Computed values

According to r²SCAN, BaCuAg2In (I4mm) (remark: doubtful: the cell and its end members may not have kept one structure) has a mixing energy relative to BaAg3In and BaCu3In in the I4mm structure of 13.00 meV per atom. At the r2SCAN+SOC level, the (010) surface of Ga2AlB2As5 (Cm) (7.4 Å film) shows a valence band maximum below the vacuum level of 5.34 eV. At the r²SCAN level, orthorhombic RuIn2BiO8 (Cmmm) (remark: doubtful: a missing or small moment may come from starting with too little spin, or none) shows a near-Fermi-level density of states (DOS, window half-width ≈ 0.4 eV) of 0.195 states/eV per atom, a near-E_F spin polarization of 61.00 % and a largest local spin magnetic moment μ_spin of 0.642 μ_B. At the HSE level, hexagonal Mg3Ga (P-6m2) (remark: doubtful) shows a near-Fermi-level density of states (DOS, window half-width ≈ 0.4 eV) of 0.357 states/eV per atom.